crystal, symmetry, system, method, bulk modulus [GPa], observed
alpha-MnO₂, -, -, r2SCAN+U, 139, "MnO2 (pyrolusite, P42/mnm): bulk modulus 260 GPa (isothermal)"
Eu1 Gd2 N1 Tl1, "P4/mmm, No. 123", -, r²SCAN, 75, -
β-SrCN₂, -, -, PBE, 57, -
Ba1 F6 Re1, "R3̄m, No. 166", -, r²SCAN, 58, -
Ti3Nb3Ga2B, P-62m, no spin, r²SCAN, 152, -
C4 La1 Ni2 Sc1, "C2/m, No. 12", -, r²SCAN, 160, -
Ga1 La1 Ni2 Si1, "I4mm, No. 107", -, r²SCAN, 107, -
Y2Mg2Ru, I4/mmm, -, PBE, 52, -
B2 Mg2 Na1, "P6₃/mmc, No. 194", -, r²SCAN, 57, -
Zn3NiS4, Pm-3m, -, r²SCAN, 101, -
B1 Be1 Na1 O3, "P2₁/c, No. 14", -, r2SCAN+rVV10, 70, -
B6 Er1 Ti2, "P6/mmm, No. 191", -, PBE, 222, -
rock-salt LiBr, "Fm3̄m, No. 225", -, r²SCAN, 28, bulk modulus 23.5 GPa (ultrasonic)
C1 Cl2 N1 Nd3, "Cm, No. 8", -, r2SCAN+rVV10, 47, -
Ni2 Si2 Sr1, "I4/mmm, No. 139", -, r²SCAN, 70, -
Be3 Cr1 Sc2, "R3̄m, No. 166", spin polarization neglected, r²SCAN, 106, -
As2 Eu1 Mn2, "P3̄m1, No. 164", -, r²SCAN, 57, -
Ni2 O6 Te1 Zn1, "R3, No. 146", -, r²SCAN, 180, -
S1 Se1 V1, "P6₃mc, No. 186", -, r2SCAN+rVV10, 46, -
As3 Cd4 Na1, "P3̄m1, No. 164", -, r²SCAN, 39, -
Au1 Na3 S2, "R3̄c, No. 167", -, r2SCAN+rVV10, 33, -
B1 O8 P1 Pb4, "P2₁/c, No. 14", -, r2SCAN+rVV10, 58, -
As1 Mn1 Pd1, "P6̄2m, No. 189", -, r²SCAN, 119, -
MgTi4Pd3, P4/mmm, -, r²SCAN, 121, -